Within a mean-field microkinetic model on r2SCAN+rVV10//rev-vdW-DF2 (worse than guessing on published processes), thermal atomic layer deposition of PtSi on the silicon-terminated PtSi(011) surface (lattice parameters b < a < c) from PtCl2(CO)2 followed by Si2Cl6 and then H2 (doses: 10 Pa for 2 s then 100 Pa for 10 s then 100 Pa for 10 s, with 5 s purges) (remark: this model missed its lab check; growth from the precursor alone may be false; the model has no sink for the precursor's carbon, so any that stays limits growth; some by-products' volatility is assumed; saturation is unsure, as dense layers rebuild the surface; self-limited growth, off the film's composition) is found to have a net Pt atom uptake per ALD cycle at 400 °C of 1.2 atoms/nm² and a net Si atom uptake per ALD cycle at 400 °C of 0.62 atoms/nm².